Simulation summary

Q: What does r2SCAN meta-GGA give for Lu substituting for In (10-fold site) in tetragonal InTe (I4/mcm) (1 in 16) (remark: doubtful: the cell's symmetry or starting geometry may have kept it from a lower structure)?
A: The mean distance from the doped site to its 10 nearest neighbours is 3.438 Å.

Q: What does r2SCAN+D4 give for In5P2As3 (I-4m2)?
A: The hole mass (harmonic mean over directions) is 0.092 m_e.

Q: What does HSE06 hybrid DFT give for a neutral Zn-on-Be antisite (site 3 of 5) in Be5Zn5S8Te2 (Cm) (40-atom cell, from the pure elements)?
A: The defect formation energy is 0.28 eV.

Task: estimate the DFT-LDA result for ordered Cd0.5Hg0.5S0.5Se0.5 (P3m1, no. 156).
Answer: elastic constant C44 9.91 GPa, Poisson's ratio (Hill average) 0.413, longitudinal speed of sound in a polycrystal 3.415 km/s, transverse speed of sound in a polycrystal 1.314 km/s and elastic Debye temperature 149.5 K

Q: What does HSE06 hybrid DFT give for ordered In0.6Al0.4As0.2Sb0.8 (C2, no. 5)?
A: The theoretical widest gap near the Fermi level is 0.778 eV and the theoretical gap between filled and empty levels is 0.778 eV.

Task: estimate the DFT-LDA result for a neutral vacant Ba site in AgBaPdSr (F-43m, no. 216) (32-atom cell).
Answer: density of states within about 0.4 eV of the Fermi level 0.462 states/eV per atom

Task: estimate the PBEsol+D3 result for Cd incorporated on the Ga sublattice (site 2 of 2) in monoclinic Ga2Se3 (1 in 20) (remark: doubtful: it includes the strain energy of another functional's geometry).
Answer: substitution energy 0.87 eV

Q: What does AM05 give for Ge incorporated on the As sublattice in AsBa2BiCd (Cmc2_1, no. 36) (1 in 6) (remark: doubtful: the moment doesn't fit the electron count, so bands are partly filled on this k-mesh)?
A: The net spin moment of the cell is 0.519 μB and the largest spin moment on one atom is 0.110 μB.

Q: What does r2SCAN+SOC give for a (100) slab of Au2PdZn6 (C2/m, no. 12) (16.7 Å film)?
A: The density of states within about 0.2 eV of the Fermi level is 0.277 states/eV per atom.

Q: What does PET-OMat-S (machine-learned potential) give for SrNiSi2 (R3m)?
A: The energy of formation is -0.48 eV per atom.

Q: What does MACE-MPA-0 (machine-learned potential) give for a (100) slab of O3PRb (P2_1/c, no. 14) (11.9 Å film)?
A: The surface energy is 0.29 J/m².

Q: What does r2SCAN meta-GGA give for a neutral vacant Rh site in Al2PtRh (Cmmm, no. 65) (32-atom cell, from the pure elements)?
A: The defect formation energy is 2.27 eV.